* CH3CH2CH* dissociation into CH3CH2C* + H* on ScSi(010) (Sc/Si termination, c < a < b setting): optB88-vdW//rev-vdW-DF2 (remark: not checked against measurements; the program warned about an electronic state) reaction energy (each species adsorbed separately) -0.24 eV
* RuH(PF2)(PF3)2* dissociation into RuH(PF2)(PF3)* and PF3* on Ru(0001): RPBE//rev-vdW-DF2 (remark: this method puts whole depositions too far uphill) reaction energy (each species adsorbed separately) -0.01 eV